With DFT (PBEsol), we obtain for Cl9 Cs4 I3 Pb4 in #6 a computed minimum direct band gap of 2.597 eV.

Calculations on Mn2 Ni2 Pd1 Pt1 in #123 with DFT-LDA yield a density of states N(E) averaged over approximately EF ± 0.2 eV of 1.339 states/eV per atom, a spin polarization near EF of 7.71 %, a largest on-site spin moment of 3.223 μ_B and an orbital magnetic moment μL of the most magnetic species of 0.014 μ_B.

With r2SCAN+rVV10, we obtain for Co4 Pt1 Ti1 in #216 (remark: doubtful) a Debye temperature from elastic constants of 402.7 K.

With vdW-DF, we obtain for Al1 Co1 Rh1 in #69 a computed VBM–CBM gap of 0.0 eV.

With r2SCAN+rVV10, we obtain for manganese selenide (MnSe) in #164 a threshold energy for strong absorption (10 per micrometer) of 2.473 eV, a power reflection coefficient at 589 nm of 26.02 %, a refractive index n (λ = 589 nm) of 3.074, an imaginary refractive index (589 nm) of 0.150, a refractive index n (λ = 193 nm) of 2.318 and an imaginary refractive index (193 nm) of 1.606. In the lab, MnSe (Fm-3m) shows a refractive index of 3.12 (at 589 nm).

Calculations on Si2H7NS in Cc (-0.75% biaxial strain in the (001) plane) with DFT-LDA (remark: doubtful: the cells may differ in a second way, such as a distortion that only some of them made, so their differences needn't come from the stated change) yield an electron band mass of 0.76 m0.

Calculations on Co8 Ta2 Ti1 W1 in #115 with PBEsol+DMFT yield a max. long-lived d moment (PM state) of 0.330 μ_B, a largest instantaneous d-shell moment m_inst of 1.616 μ_B and a quasi-particle mass in units of the bare band mass of 1.448.

Calculations on Al1 Ga1 Ni2 Sn1 in #8 with r2SCAN+rVV10 yield a density of states N(E) averaged over approximately EF ± 0.4 eV of 0.234 states/eV per atom and a ΔE vs. P2/m order of -13.90 meV/atom.